Calculated properties

Task: estimate the DFT-r2SCAN result for V_Si near the SiO2/Si0.75Ge0.25(001) interface (Si0.75Ge0.25 pseudomorphic to Si) (0.9 Å into Si0.75Ge0.25 from interface no. 1, site having 2 O and 2 Si atoms as bonding partners) (remark: one site in one model; one charge is only metastable; the defect moves or rebonds away from this site; includes a wider rearrangement of the stack; its rebonding leaves an atom further out short of a bond; the same calculation in HSE06 missed its lab check).
Answer: ε(-1/-2) − E_VBM, Si0.75Ge0.25 0.84 eV

Task: estimate the TASK result for a near-interface Si vacancy, HfO2/SiO2 on (001) Si0.75Ge0.25 strained to the Si lattice (interface 4 (SiO2 at the lower (001) face of Si0.75Ge0.25), 7.3 Å into Si0.75Ge0.25, bonded to 1 Ge + 3 Si) (remark: one site in one model; one charge is only metastable; a nearby site is lower; a lower state of another sort isn't counted; includes a wider rearrangement of the stack; the carrier is trapped on other atoms nearby; the same calculation in HSE06 missed its lab check).
Answer: ε(+1/0) − E_VBM, Si0.75Ge0.25 -0.11 eV